Simulation summary

Sc2TcRu [Fm-3m, #225]
functional: linear response in r2SCAN
electron-phonon coupling λ: 0.86

CaSn4Te5 [Imm2], temperature: 600, bands: hse06, carriers: holes, doping: 19
functional: r2SCAN's bands fitted to HSE06's (with spin-orbit coupling)
band gap of the bands used, in HSE06 with spin-orbit coupling: 0.35 eV

BaAg2P4 [Fddd]
functional: r2SCAN+rVV10
energy of formation: -0.46 eV/atom

RbInSb4 [C2], temperature: 600, bands: hse06, carriers: electrons, doping: 19
functional: strained cells' levels (r2SCAN, without spin-orbit coupling)
electrons' deformation potential: 1.9 eV

Ag2HfO3 [R3c, #161], temperature: 900, bands: hse06, carriers: electrons, doping: 19
functional: strained cells' levels (r2SCAN, without spin-orbit coupling)
electrons' deformation potential: 4.5 eV

NiSnO3 [R-3, #148]
functional: r2SCAN+rVV10
largest atomic moment: 1.66 μB
magnetisation: 0.00 T
lead of parallel spins over the best other order: -4 meV per magnetic atom

LiPd2Ga [P4/mmm]
functional: r2SCAN meta-GGA
shear modulus: 52 GPa
Young's modulus: 137 GPa

Pd5Cu2In2 (100) surface [P4/mmm, #123]
functional: r2SCAN meta-GGA
work function: 4.39 eV

LiHoMgWN4 [I-4, #82]
functional: r2SCAN meta-GGA
energy of formation: -1.14 eV/atom

BiIn3Te2 [P-3m1, #164]
functional: r2SCAN+rVV10
density: 7.53 g/cm³
energy above competing phases: 40 meV/atom
cohesive energy: 2.85 eV/atom
states at Fermi level: 0.30 per eV per atom

La4Bi2O9 [P1]
functional: HSE06 hybrid DFT
theoretical band gap: 3.65 eV

RbKWO2F4 [Ama2, #40], temperature: 300
functional: Boltzmann equation in PET-MAD, on a structure that the potential relaxed and DFT didn't
mean width of the phonons, as a share of their frequency, at 300 K by the Boltzmann equation in a learned potential: 9.40 %